Computed values

bare Cu(100), bis(ethylcyclopentadienyl)ruthenium adsorbed on a full inhibitor layer of aniline (bound by aniline → C6H6N* + ½ H2; 3.9 per nm²), less one molecule per cell,, 1.01 nm² cell by r2SCAN+rVV10 (remark: not checked against measurements; crowded by its periodic images) -> molecular adsorption energy (negative if bound) -0.95 eV
Si(100)-(2×1) surface with one OH and one H per dimer and all OH groups aligned on one side of the row, tetrakis(ethylmethylamido)hafnium adsorbed, surface cell area 1.18 nm² by transition-state theory on rev-vdW-DF2//r2SCAN+rVV10 (remark: not checked against measurements; crowded by its periodic images) -> Arrhenius activation energy of molecular desorption (250 °C) 1.06 eV, log10 of the rate constant of molecular desorption in s⁻¹ (150 °C) 9.5, log10 of the rate constant of molecular desorption in s⁻¹ (250 °C) 11.9
Ru(0001), with a quarter layer of O in hcp hollows (2×2), reaction HfCl4 → HfCl3* + Cl* at a full inhibitor layer of aniline (bound by aniline → C6H6N* + ½ H2; 4.0 per nm²), less one molecule per cell,, 1.76 nm² cell, gas at 10 Pa by transition-state theory on rev-vdW-DF2//r2SCAN+rVV10 (remark: not checked against measurements; from a constrained structure, not a true saddle; with estimated vibrations) -> Arrhenius activation energy of the reaction from the adsorbed state (250 °C) 0.13 eV, log10 of the rate constant of the reaction from the adsorbed state in s⁻¹ (250 °C) 11.9, log10 of the reverse rate constant in s⁻¹ (250 °C) 7.7, log10 of the reaction probability per collision (250 °C) 0.0
amorphous SiO₂ surface bearing 4.1 OH groups per nm², reaction CoCp(CO)2 → Co(C5H5)(CO)* + CO (CoCp(CO)2 = dicarbonyl(cyclopentadienyl)cobalt) at a full inhibitor layer of bis(dimethylamino)dimethylsilane (bound by SiMe2(NMe2)2 + H* → SiC4H12N* + C2H7N; 2.1 per nm²), surface cell area 1.45 nm² by HSE06-D3(BJ)//r2SCAN+rVV10 (remark: not checked against measurements; one patch of a glass that a learned potential made; the slab has a lower form) -> reaction energy (from the separated reactants to the adsorbed products) 1.21 eV, reaction energy (from the separated reactants to the separated products) 1.38 eV
clean (100)-oriented TiC surface, reaction Hf(NMe2)4 → C8H23HfN4* + H* (by C-H scission; Hf(NMe2)4 = tetrakis(dimethylamido)hafnium) at a full inhibitor layer of butanethiol (bound by BuSH → C4H9S* + H*; 2.5 per nm²), surface cell area 1.21 nm² by r2SCAN+rVV10 (remark: not checked against measurements; an unconfirmed saddle) -> transition-state energy (relative to the separated reactants) 0.18 eV, activation barrier (from the adsorbed state) 1.09 eV, shift of the transition-state energy by the inhibitor (inhibited less uninhibited surface, each at its best site) 1.66 eV
amorphous HfO₂ surface bearing 6.7 OH groups per nm², trichloro(cyclopentadienyl)hafnium adsorbed on a full inhibitor layer of acetylacetone (enol) (bound by Hacac + OH* → C5H7O2* + H2O; 3.3 per nm²), surface cell area 1.19 nm² by transition-state theory on optB88-vdW//r2SCAN+rVV10 (remark: not checked against measurements; one patch of a glass that a learned potential made; with estimated vibrations) -> log10 of the rate constant of molecular desorption in s⁻¹ (150 °C) 9.8, log10 of the rate constant of molecular desorption in s⁻¹ (250 °C) 11.4, log10 of the rate constant of molecular desorption in s⁻¹ (350 °C) 12.4
Si₀.₅Ge₀.₅(100)-2×1 surface with one hydrogen atom bonded to each end of every dimer, reaction MoO2Cl2 → MoO2Cl* + Cl* (opening one of the surface's Si-Ge bonds), surface cell area 1.22 nm², p = 10 Pa by transition-state theory on rev-vdW-DF2//r2SCAN+rVV10 (remark: this method missed its lab check on sticking probabilities; one random arrangement of the alloy; the product can fall back, so it assumes a further step that takes 1 s; with estimated vibrations) -> log10 of the net rate per site in s⁻¹, ignoring competing reactions (150 °C) -13.5, log10 of the net rate per site in s⁻¹, ignoring competing reactions (250 °C) -13.0, log10 of the net rate per site in s⁻¹, ignoring competing reactions (350 °C) -13.1, log10 of the net rate per site in s⁻¹, ignoring competing reactions (450 °C) -13.1
clean (110) facet of Mo, reaction AlCl3 → AlCl* + Cl* + Cl* at a full inhibitor layer of butanethiol (bound by BuSH → C4H9S* + ½ H2; 5.9 per nm²), surface cell area 1.54 nm² by r2SCAN+rVV10 (remark: not checked against measurements; the inhibitors move aside, over an unknown barrier) -> reaction energy (from the separated reactants to the adsorbed products) 0.19 eV
amorphous MoO3 with 4.1 OH per nm² (a model of molybdenum's native oxide), MoCl5 adsorbed on a full inhibitor layer of bis(dimethylamino)dimethylsilane (bound by SiMe2(NMe2)2 + H* → SiC4H12N* + C2H7N; 2.0 per nm²), less one molecule per cell,, 1.46 nm² cell by r2SCAN+rVV10 (remark: it binds more strongly between the inhibitors; one patch of a glass that a learned potential made) -> shortest distance from the molecule's Cl to the surface's H 2.22 Å, shortest distance from the molecule's Cl to the surface's Mo 2.59 Å, shortest distance from the molecule's Mo to the surface's O 1.89 Å, height of the precursor's Mo above the undisturbed layer's top heavy atom -0.4 Å, net Bader charge of the adsorbed molecule -0.21 e
bare NiSi(010), in the setting Pnma, whose b is the shortest axis, reaction C5H14NSi* → CH2* + C4H12NSi* at a full inhibitor layer of (dimethylamino)trimethylsilane (bound by SiMe3(NMe2) → SiC5H14N* + ½ H2; 0.9 per nm²), 1.13 nm² cell by transition-state theory on r2SCAN+rVV10 (remark: this method missed its lab check on layers' densities and losses; faster ways of decomposing weren't searched; the product can fall back, so it assumes a further step that takes 1 s; the products may lie far above their lowest places; the slab has a lower form; with estimated vibrations) -> log10 of the net rate per site in s⁻¹, ignoring competing reactions (150 °C) -12.7, log10 of the net rate per site in s⁻¹, ignoring competing reactions (250 °C) -10.3, log10 of the net rate per site in s⁻¹, ignoring competing reactions (350 °C) -8.7, log10 of the net rate per site in s⁻¹, ignoring competing reactions (450 °C) -7.5
clean (100)-oriented TiN surface, reaction Ru(EtCp)2 → C14H17Ru* + H* (by C-H scission, on the surface's metal atoms; Ru(EtCp)2 = bis(ethylcyclopentadienyl)ruthenium) at a full inhibitor layer of diethyl sulfide (bound by Et2S → C2H5S* + C2H5*; 2.2 per nm²), less one molecule per cell,, surface cell area 1.78 nm² by rev-vdW-DF2//r2SCAN+rVV10 (remark: not checked against measurements; other bonds change too; the inhibitors move aside, over an unknown barrier) -> reaction energy (from the separated reactants to the adsorbed products) 0.19 eV
amorphous Ta₂O₅ surface bearing 4.7 OH groups per nm², reaction Ru(tmm)(CO)3 → Ru(tmm)(CO)2* + CO (Ru(tmm)(CO)3 = tricarbonyl(trimethylenemethane)ruthenium) at a full inhibitor layer of butylphosphonic acid (bound by BuPO3H2 + OH* → PC4H10O3* + H2O; 4.7 per nm²), surface cell area 1.27 nm², p = 10 Pa by transition-state theory on r2SCAN+rVV10 (remark: not checked against measurements; a structure isn't fully relaxed; from a constrained structure, not a true saddle; one patch of a glass that a learned potential made; other bonds change too; the inhibitors move aside, over an unknown barrier; the slab has a lower form; with estimated vibrations) -> log10 of the rate constant of the reaction from the adsorbed state in s⁻¹ (250 °C) -80.9
bare cubic TaN(100), distorted, reaction [C6H5N]H* + Hf(NMe2)4 → [C6H5N]Hf(NMe2)3* + HNMe2 (Hf(NMe2)4 = tetrakis(dimethylamido)hafnium) at a full inhibitor layer of aniline (bound by aniline → C6H6N* + ½ H2; 3.9 per nm²), 1.54 nm² cell by rev-vdW-DF2//r2SCAN+rVV10 (remark: not checked against measurements; from a constrained structure, not a true saddle; its electronic state is in doubt; the ideal slab's distortion is peculiar to this cell) -> transition-state energy (relative to the separated reactants) 3.96 eV, activation barrier (from the adsorbed state) 4.61 eV
clean (110) facet of W, reaction Hf(NMe2)4 → C8H23HfN4* + H* (by C-H scission; Hf(NMe2)4 = tetrakis(dimethylamido)hafnium) at a full inhibitor layer of pinacolborane (bound by HBpin → BC6H12O2* + ½ H2; 2.7 per nm²), less one molecule per cell,, surface cell area 1.48 nm², p = 10 Pa by transition-state theory on r2SCAN+rVV10 (remark: not checked against measurements; other bonds change too; with estimated vibrations) -> log10 of the reverse rate constant in s⁻¹ (250 °C) -1.1
clean (0001) facet of Co, reaction MoO2Cl2 → MoOCl2* + O* at a full inhibitor layer of butylphosphonic acid (bound by BuPO3H2 → PC4H10O3* + ½ H2; 5.4 per nm²), surface cell area 1.47 nm², p = 10 Pa by transition-state theory on rev-vdW-DF2//r2SCAN+rVV10 (remark: not checked against measurements; a higher saddle may lie on the way; an unconfirmed saddle; the inhibitors move aside, over an unknown barrier; the product can fall back, so it assumes a further step that takes 1 s; the top may be a constrained point on the way into the layer; with estimated vibrations) -> log10 of the net rate per site in s⁻¹, ignoring competing reactions (250 °C) -40.1, log10 of the net rate per site in s⁻¹, ignoring competing reactions (400 °C) -31.2, log10 of the net rate per site in s⁻¹, ignoring competing reactions (550 °C) -25.7
amorphous Al2O3 with 7.2 F per nm², reaction F* + Hf(MeCp)2Me(OMe) → Me* + Hf(MeCp)2F(OMe) (Hf(MeCp)2Me(OMe) = methoxo(methyl)bis(methylcyclopentadienyl)hafnium), 2.22 nm² cell, gas at 10 Pa by transition-state theory on optB88-vdW//r2SCAN+rVV10 (remark: r2SCAN+rVV10 missed its lab check on sticking probabilities; a lower path may exist; an unconfirmed saddle; one patch of a glass that a learned potential made; other bonds change too; the slab has a lower form; with estimated vibrations) -> log10 of the net rate per site in s⁻¹, ignoring competing reactions (150 °C) -6.2, log10 of the net rate per site in s⁻¹, ignoring competing reactions (250 °C) -2.5, log10 of the net rate per site in s⁻¹, ignoring competing reactions (350 °C) -0.2, log10 of the net rate per site in s⁻¹, ignoring competing reactions (450 °C) 0.2
hydroxylated m-ZrO₂(-111) with 4.5 bridging OH/nm², reaction O-H* + Ru(C6H6)(chd) → O-Ru(C6H6)(chd·H)* (Ru(C6H6)(chd) = (benzene)(1,3-cyclohexadiene)ruthenium), surface cell area 1.33 nm², p = 10 Pa by transition-state theory on ωB97M-V//r2SCAN+rVV10 (remark: r2SCAN+rVV10 missed its lab check on sticking probabilities; a lower path may exist; the product can fall back, so it assumes a further step that takes 1 s; the saddle may be that of another motion; with estimated vibrations) -> log10 of the net rate per site in s⁻¹, ignoring competing reactions (150 °C) -15.0, log10 of the net rate per site in s⁻¹, ignoring competing reactions (250 °C) -15.0, log10 of the net rate per site in s⁻¹, ignoring competing reactions (350 °C) -15.1, log10 of the net rate per site in s⁻¹, ignoring competing reactions (450 °C) -15.1
amorphous InGaZnO₄ surface bearing 6.9 OH groups per nm², reaction Hf(NEtMe)4 → Hf(NEtMe)3* + NEtMe* (Hf(NEtMe)4 = tetrakis(ethylmethylamido)hafnium), surface cell area 2.33 nm² by r2SCAN+rVV10 (remark: one patch of a glass that a learned potential made; the slab has a lower form) -> Hf-O distance at the transition state (a bond that the reaction forms) 2.22 Å, N-Zn distance at the transition state (a bond that the reaction forms) 3.31 Å, Hf-N distance at the transition state (a bond that the reaction breaks) 3.20 Å, lower bound on the transition state's imaginary frequency 37 cm-1
Ge(100)-(2×1):H with one H per dimer atom, reaction Ge-H* + MoF6 → Ge-MoF5* + HF, surface cell area 1.28 nm² by rev-vdW-DF2//r2SCAN+rVV10 (remark: not checked against measurements; the path was followed in a higher electronic state) -> reaction energy (from the separated reactants to the adsorbed products) -0.29 eV, desorption energy of the gaseous product 0.40 eV